Computed values

the cleavage of the Y–O bond of the yttrium silicate cluster model Y(OH)2(H2O)-OSi(OH)3 by HF2⁻ in water (3 extra explicit H2O, [etchant] = 1 M, incoming ligand coordinates to the metal first) was studied in LC-ωPBE-D3(BJ)/SMD//B3LYP-D4 (remark: this method missed its lab check; includes the metal's uptake of water; the metal may hold too few waters; forms with a further bridge, which can be much lower, were left out), where its Gibbs energy ΔG of the Y–O bond-breaking transition state TS3 at 25 °C referenced to infinitely separated reactants equals -70.8 kJ mol⁻¹.
Within r2SCAN+rVV10 on rev-vdW-DF2 geometries, an ordered monolayer of the phosphonic acid C6H2F5O3P (R-PO(OH)2 → RPO3H* + ½ H2, R = pentafluorophenyl) on unmodified copper (111) (coverage 3.64 molecules nm⁻², 2 per surface cell) (remark: this kind of calculation missed its lab check; such changes were mostly too negative) is found to have a work function change upon coating of 0.15 eV.